crystal & space group & system & theory & remark & result \\
\hline
Ge3Si & P3m1 & - & SCAN & - & calculated widest gap near the Fermi level 0.247 eV; calculated gap between filled and empty levels 0.247 eV \\
Mg$_3$Zn$_3$Te$_2$Se$_4$ & Cm, monoclinic & - & AM05 & - & hole mass (harmonic mean over directions) 0.358 m_e; energy of mixing from MgZnTe2 and MgZnSe2 in the P3m1 structure 6.514 meV/atom \\
Ga2AlAs3 & Imm2 & (010) surface, 18.1 Å film & HSE06@PBE & - & ionization potential 5.45 eV \\
CsCdBr3 & P63/mmc & (10-10) surface, 19.8 Å film & r2SCAN & - & ionization potential 6.08 eV \\
NaLi$_2$Cu$_3$Cl$_6$ & P31m, trigonal & - & LDA & doubtful & hole mass (harmonic mean over directions) 1.221 m_e \\
(11$\bar{2}$0) In$_2$GaN$_2$As surface & P3m1, trigonal & film 5.4 angstroms in thickness & PBEsol & - & calculated smallest direct gap 0.524 eV \\
ordered In$_{0.5}$Ga$_{0.5}$Se$_{0.75}$Te$_{0.25}$ & P3m1, trigonal & - & r²SCAN0 & - & calculated widest gap near the Fermi level 1.809 eV; calculated gap between filled and empty levels 1.809 eV \\
ordered SrZr$_{0.5}$Ti$_{0.5}$O$_3$ & I4/m, tetragonal & substitutional N impurity at the O site (6-fold site), substituted fraction x = 1/24 & MACE-MPA-0 (machine-learned potential) & - & substitution energy 4.52 eV \\